Computed values

* Bi2ZnZrO6 (space group R3): r2SCAN+SOC valence-band spin-splitting energy 7 meV, conduction-band spin splitting 240 meV, conduction-band spin-splitting coefficient α 1.0 eV Å
* Ge1 I8 In2 (space group No. 12): r2SCAN+SOC valence-band spin-splitting energy 0.00 meV, linear spin-splitting coefficient for holes 0.00 eV Å, conduction-band spin splitting 0.00 meV, conduction-band spin-splitting coefficient α 0.00 eV Å